Simulation summary

DFT (PBEsol) run on hydroxylated (101) face of α-cristobalite SiO2 with 4.9 OH nm⁻² present as single silanols, band of the O-H stretch of weakly hydrogen-bonded OH bonded to Hf (one mode per cell) at the reacting site after the step O-Hf(C5H5)(NMe2)(OH)* + H2O → O-Hf(C5H5)(OH)2* + HNMe2 (earlier: HfCp(NMe2)3 binds at O-H and loses NMe2 as HNMe2, then H2O replaces the grafted group's NMe2 with OH, releasing HNMe2), computational cell 1.6 nm² in area (remark: such values missed their lab check in r2SCAN+rVV10; the product may have lower forms) finished: vibrational frequency in the harmonic approximation = 3512 cm-1